{"formula": "2H-aluminum nitride", "case": "oxygen–oxygen defect pair (O(N)–O(N)), charge +1, spin 1/2, about Cs symmetry, nucleus: Al with 4 N at 1.88 to 1.90 Å, 3.12 Å from the atom with the most spin", "xc": "r2SCAN on HSE06 geometries", "remark": "this charge is never the stable one", "quadrupole coupling eQVzz/h of ²⁷Al [MHz]": 1.52, "net spin on the atom (in its Voronoi cell) [electrons]": 0.010}